Calculated properties

Boltzmann equation in PET-MAD (on a structure that the potential relaxed and DFT didn't) gives ZrCuSiAs-type LaZnAsO [P4/nmm, #129] (temperature: 300) a κ-weighted median phonon MFP (MLIP, BTE, 300 K) of 21.1 nm. Boltzmann equation in PET-OMAD (on a structure that the potential relaxed and DFT didn't) gives BiTaO4 [C2/c] (temperature: 300) a κ-weighted median phonon MFP (MLIP, BTE, 300 K) of 7.5 nm. Boltzmann equation in PET-OMAD (on a structure that the potential relaxed and DFT didn't) predicts that K4P2S6 [C2/m, #12] (temperature: 300) has a κ-weighted median phonon MFP (MLIP, BTE, 300 K) of 6.7 nm. Boltzmann equation in PET-MAD (on a structure that the potential relaxed and DFT didn't) gives SrHgS2 [C2/m] (temperature: 300) a κ-weighted median phonon MFP (MLIP, BTE, 300 K) of 23.8 nm. Boltzmann equation in PET-MAD (on a structure that the potential relaxed and DFT didn't) predicts that AuScS2 [R-3m, #166] (temperature: 300) has a κ-weighted median phonon MFP (MLIP, BTE, 300 K) of 36.7 nm. Boltzmann equation in PET-MAD (on a structure that the potential relaxed and DFT didn't) gives Ra2RhPaO6 [Fm-3m, #225] (temperature: 300) a κ-weighted median phonon MFP (MLIP, BTE, 300 K) of 6.6 nm. Boltzmann equation in PET-OMAD (on a structure that the potential relaxed and DFT didn't) gives chalcopyrite BeSiAs2 (temperature: 300) a κ-weighted median phonon MFP (MLIP, BTE, 300 K) of 429.2 nm. Boltzmann equation in PET-MAD (on a structure that the potential relaxed and DFT didn't) predicts that LiLaF4 [I4_1/a, #88] (temperature: 300) has a κ-weighted median phonon MFP (MLIP, BTE, 300 K) of 27.7 nm.